Computed values

At the r²SCAN level, Cu1 Ga3 La2 [P-6m2, #187] shows a La 5d electron count per atom (filled states) of 2.0, an E_F-referenced center of mass of the occupied La 5d partial DOS of -1.91 eV, a La 4f electron count per atom (filled states) of 0.1, an E_F-referenced center of mass of the occupied La 4f partial DOS of -1.39 eV, a Cu 3d electron count per atom (filled states) of 9.7 and an E_F-referenced center of mass of the occupied Cu 3d partial DOS of -3.18 eV.
According to r2SCAN+rVV10, Mn1 Se4 Sr1 Y1 [P2_1/m, #11] has an Y 4d electron count per atom (filled states) of 1.8, a Mn 3d electron count per atom (filled states) of 5.4, a DOS-weighted average of E − E_VBM over occupied Mn 3d states of -2.76 eV, a Se 4p electron count per atom (filled states) of 4.8 and a DOS-weighted average of E − E_VBM over occupied Se 4p states of -2.53 eV.
According to r²SCAN, Ag1 La1 Zn2 [F-43m, #216] has a Zn 3d electron count per atom (filled states) of 10 and an E_F-referenced center of mass of the occupied Zn 3d partial DOS of -7.14 eV.
According to r2SCAN+rVV10, SrCu2F8 [C2/m] has a Cu 3d electron count per atom (filled states) of 8.8, a DOS-weighted average of E − E_VBM over occupied Cu 3d states of -2.57 eV, a F 2p electron count per atom (filled states) of 5.6 and a DOS-weighted average of E − E_VBM over occupied F 2p states of -2.59 eV.
At the r²SCAN level, SrLa6In5 [Immm] shows a La 5d electron count per atom (filled states) of 2.2, an E_F-referenced center of mass of the occupied La 5d partial DOS of -1.50 eV, a La 4f electron count per atom (filled states) of 0.1, an E_F-referenced center of mass of the occupied La 4f partial DOS of -0.83 eV, an In 5s electron count per atom (filled states) of 1.2 and an E_F-referenced center of mass of the occupied In 5s partial DOS of -5.25 eV.
According to r²SCAN, ScIr4ZnGa2 [P4/mmm] has a Ga 4s electron count per atom (filled states) of 1.2, an E_F-referenced center of mass of the occupied Ga 4s partial DOS of -7.98 eV, a Ga 4p electron count per atom (filled states) of 2.4 and an E_F-referenced center of mass of the occupied Ga 4p partial DOS of -4.50 eV.
According to r²SCAN, B12 Br1 H12 K3 [R-3m, #166] has a K 3p electron count per atom (filled states) of 6.0, a DOS-weighted average of E − E_VBM over occupied K 3p states of -12.10 eV, a B 2p electron count per atom (filled states) of 2.5, a H 1s electron count per atom (filled states) of 1.0, a DOS-weighted average of E − E_VBM over occupied H 1s states of -3.01 eV and a Br 4p electron count per atom (filled states) of 5.8.
According to r²SCAN, epsilon-TiH2 [I4/mmm] has a Ti 3d electron count per atom (filled states) of 3.0, an E_F-referenced center of mass of the occupied Ti 3d partial DOS of -2.84 eV, a H 1s electron count per atom (filled states) of 1.2 and an E_F-referenced center of mass of the occupied H 1s partial DOS of -6.54 eV.
According to r2SCAN+rVV10, Ag1 I6 K1 Pb2 [R3, #146] has a K 3p electron count per atom (filled states) of 6.0, a DOS-weighted average of E − E_VBM over occupied K 3p states of -13.11 eV, an Ag 4d electron count per atom (filled states) of 10, a DOS-weighted average of E − E_VBM over occupied Ag 4d states of -2.50 eV, a Pb 6s electron count per atom (filled states) of 2.0 and a DOS-weighted average of E − E_VBM over occupied Pb 6s states of -7.17 eV.
According to r²SCAN, As1 Ca1 O5 Sb1 [P2_12_12_1, #19] has an As 4p electron count per atom (filled states) of 1.2, a DOS-weighted average of E − E_VBM over occupied As 4p states of -5.34 eV, an O 2p electron count per atom (filled states) of 5.0 and a DOS-weighted average of E − E_VBM over occupied O 2p states of -2.85 eV.
At the r²SCAN level, Mn1 Rh4 Sc3 [R-3m, #166] shows a Sc 3d electron count per atom (filled states) of 1.8, an E_F-referenced center of mass of the occupied Sc 3d partial DOS of -2.63 eV, a Mn 3d electron count per atom (filled states) of 5.4, an E_F-referenced center of mass of the occupied Mn 3d partial DOS of -3.00 eV, a Rh 4d electron count per atom (filled states) of 8.5 and an E_F-referenced center of mass of the occupied Rh 4d partial DOS of -2.68 eV.
At the r²SCAN level, Rh3 Zn8 [C2/m, #12] shows a Rh 4d electron count per atom (filled states) of 8.9, an E_F-referenced center of mass of the occupied Rh 4d partial DOS of -2.26 eV, a Zn 3d electron count per atom (filled states) of 10 and an E_F-referenced center of mass of the occupied Zn 3d partial DOS of -7.43 eV.
According to r²SCAN, Al1 Ga3 Ir4 Y2 [P-4m2, #115] has a Ga 4p electron count per atom (filled states) of 2.3, an E_F-referenced center of mass of the occupied Ga 4p partial DOS of -3.59 eV, an Al 3p electron count per atom (filled states) of 2.0 and an E_F-referenced center of mass of the occupied Al 3p partial DOS of -3.95 eV.
According to r²SCAN, Ba1 O8 P2 Tc1 [C2/m, #12] has a Ba 5p electron count per atom (filled states) of 6.0, a DOS-weighted average of E − E_VBM over occupied Ba 5p states of -11.41 eV, a Tc 4d electron count per atom (filled states) of 4.7, a DOS-weighted average of E − E_VBM over occupied Tc 4d states of -3.50 eV, a P 3p electron count per atom (filled states) of 1.0 and a DOS-weighted average of E − E_VBM over occupied P 3p states of -6.18 eV.
According to r²SCAN, Sr3Pd2Pt2Ga4 [P-3m1] has a Ga 4p electron count per atom (filled states) of 2.2 and an E_F-referenced center of mass of the occupied Ga 4p partial DOS of -2.73 eV.
At the r2SCAN+rVV10 level, Rb2 Se1 Si1 Te2 [C2/m, #12] shows a Rb 4p electron count per atom (filled states) of 6.0, a DOS-weighted average of E − E_VBM over occupied Rb 4p states of -10.80 eV, a Si 3p electron count per atom (filled states) of 2.4, a Te 5s electron count per atom (filled states) of 1.8, a DOS-weighted average of E − E_VBM over occupied Te 5s states of -9.87 eV and a Te 5p electron count per atom (filled states) of 4.8.